We ran PBEsol on a ruthenium monoboride(110) slab (I4$_{1}$md) (6.0 Å film) and found that its surface energy is 3.05 J/m².

When a Ge$_{4}$C(110) slab (C2/m) (3.6 Å film) is calculated with r2SCAN, the density of states within about 0.2 eV of the Fermi level is 0.199 states/eV per atom.